DFT results

* Ru(0001) on Y2SiO5(−111) (X2 oxyorthosilicate structure): r2SCAN+rVV10 (remark: this method failed a lab check: a work of adhesion's change between two substrates) work of separation 1.30 J/m², work of adhesion (at most twice the metal's surface energy) 1.30 J/m², contact angle 127 degrees
* Pm-3m KMgF3(110) on Ima2 Sr2In2O5(100): r2SCAN+rVV10 work of separation 1.01 J/m², shortest distance across 1.98 Å, interface dipole 1.55 eV
* Ca4Sb2O(001)/CsPbF3(100) stack: r2SCAN+rVV10 work of separation 0.814 J/m², shortest distance across 2.27 Å, interface dipole 3.11 eV
* Ge2 O7 Si2 in C2/c, no. 15: DFT-r2SCAN density 3.08 g/cm³, energy above competing phases 74 meV/atom, cohesive energy 5.68 eV/atom
* P42/mnm TiO2(100) on F-43m ZnSe(100): r2SCAN+rVV10 with HSE06 band edges valence offset (film less substrate) -2.77 eV, conduction offset (film less substrate) -1.74 eV
* Zr3BeB5 in Cmcm: DFT-r2SCAN bulk modulus 220 GPa
* Mg1 O1 Sc3 in Pm-3m, no. 221: DFT-r2SCAN density 3.24 g/cm³, cohesive energy 4.65 eV/atom, states at Fermi level 0.518 per eV per atom
* Au(111)/AlGaN2(100) [wurtzite (11-20)] interface, lattice match 3: r2SCAN+rVV10 with HSE06 band edges (remark: this method failed a lab check: a barrier's change between two metals on one substrate) electron barrier 2.17 eV, hole barrier 2.22 eV
* Al(110)/BAsO4(100) stack: r2SCAN+rVV10 (remark: this method failed a lab check: work of separation) work of separation 1.57 J/m²
* Mo0.75W0.25Se2 on MoSSe: HSE06 with r2SCAN's spin-orbit shift theoretical lower sheet's gap 1.94 eV, theoretical upper sheet's gap 1.78 eV
* SrNbO3(010)/Pt(100) stack: r2SCAN+rVV10 work of separation 3.74 J/m², shortest distance across 2.63 Å, contact potential -4.00 eV
* TaC(100)/NiSi(111) stack: r2SCAN+rVV10 work of separation 2.49 J/m², shortest distance across 1.89 Å, contact potential -1.13 eV